Within GGA-PBEsol, PtCu in #123 is found to have a bulk resistivity at room temperature of 7 μΩ-cm. Heusler Ru2TiAl in Fm-3m was studied in r²SCAN, where its bulk resistivity at room temperature equals 23 μΩ-cm. SrLaOs2N4 in #139 was studied in GGA-PBEsol, where its bulk resistivity at room temperature equals 9 μΩ-cm. Within r²SCAN, CeMg2Si2-type BaPd2As2 is found to have a bulk resistivity at room temperature of 28 μΩ-cm.